| Formula | Case | Functional | Remark | A_iso(³¹P) [MHz] | b(³¹P) (A∥ = a + 2b) [MHz] |
|---|---|---|---|---|---|
| zinc-blende GaP | Si substitutional on Ga adjacent to interstitial H, charge +1, spin 1/2, about C3v symmetry, nucleus: P with 1 Si at 2.24 Å and 3 Ga at 2.38 to 2.41 Å, 4.31 Å from the atom with the most spin, mean of 3 alike | DD-PBE0 on HSE06 geometries | this charge is never the stable one; the isotropic part lacks core polarization | 6.68 | 7.52 |